Simulation summary

Formula	Space group	Case	Method	Remark	Result	lab value
YGe3	Cmcm	+2% biaxial strain in the (100) plane	r2SCAN+D3(BJ)-ATM	-	volume 20.9 Å³/atom	-
BiNbO4	P2/c	-	HSE	-	theoretical band gap 3.36 eV	BiNbO4 (phase not stated): band gap = 2.6 eV
C6H4BCl3N2S	C2/m	-	HSE06+D3(BJ)	-	formation energy -0.26 eV/atom	-
SnGeO3	Cmcm	-	TM	-	formation energy -1.51 eV/atom	-
Co9AgCu2	P-1	-	HSE	-	theoretical band gap 0.00 eV	-
CoCu3	Pm-3m, No. 221	-	r²SCAN	-	density 8.958 g/cm³; mean distance to the nearest neighbour 2.538 Å; lattice constant a 3.590 Å; mean distance from the Cu site to its 12 nearest neighbours 2.538 Å	-
Mg2CdZnO4	Pm, No. 6	+1.6% uniaxial strain along [100]	GGA-PBEsol	-	longest distance from Mg to its first shell of neighbours 2.025 Å; mean transverse strain -0.542 %	-
AuAg	P4/nmm, No. 129	-	WC	doubtful: it includes the strain energy of another functional's geometry	energy relative to the P21/m structure 41.20 meV/atom	-
SrLaRu2Ge2	P4mm, No. 99	+6.75% shear strain between [100] and [001]	PBEsol+DMFT	-	largest lasting moment of a d shell in the paramagnet 0.069 μB; largest instantaneous moment of a d shell 1.459 μB; mass enhancement of the quasiparticles 1.058	-
SrYMg4Pt2	Amm2, No. 38	-1% uniaxial strain along [100]	HSE03	-	volume 23.1 Å³/atom	-
SnPt3S3Se5	Pm	+2% biaxial strain in the (001) plane	rev-vdW-DF2	-	volume 21.2 Å³/atom	-
Ga3P2As	Immm, No. 71	on the lattice of In3P2As	r²SCAN	-	theoretical band gap 0.00 eV	-
Nb3Ru4Al	R-3m, No. 166	-	GGA-PBEsol	doubtful: the average over energy may be far from the value at the Fermi level itself, and can even change the other way	density of states within about 0.2 eV of the Fermi level 0.910 states/eV per atom	-
InSbP2O8	C2/m, No. 12	-	SevenNet-0 (machine-learned potential)	-	bulk modulus 34 GPa	-
C5H13Cl3N2Zn	P2_1, No. 4	-	rVV10	-	theoretical band gap 4.81 eV	-
C8H18N2S4	C2/m	-	r2SCAN+D3(BJ)	-	theoretical band gap 1.97 eV	-
GaAl4P5	I-4m2, No. 119	-	SCAN	-	volume 20.4 Å³/atom	-
Nb5MoCo4	P4/mmm, No. 123	on the lattice of Nb5MoRu4	r²SCAN	doubtful: the cells may be in different spin or electronic states, so their differences needn't come from the stated change	density of states within about 0.2 eV of the Fermi level 0.493 states/eV per atom	-
Ta2CN	P3m1, No. 156	-	MACE-MPA-0 (machine-learned potential)	-	formation energy -0.46 eV/atom	-
CrCo2	Pnma, No. 62	-	HSE	-	volume 10.1 Å³/atom	-
KMn4As3	P4/mmm	-	HSE	-	largest spin moment on one atom 4.406 μB	-
Cu3AgGa2Al2Te8	C2	-0.8% biaxial strain in the (001) plane	SevenNet-l3i5 (machine-learned potential)	-	energy relative to the unstrained cell 0.953 meV/atom; mean in-plane stress, positive in tension -0.666 GPa	-
Ru2Ir3Ag3	Pmm2, No. 25	on the lattice of Ru2Co3Ag3	HSE	-	density of states within about 0.2 eV of the Fermi level 0.857 states/eV per atom	-
HgCdSeTe	Fmm2, No. 42	-	HSE	-	theoretical band gap 0.57 eV	-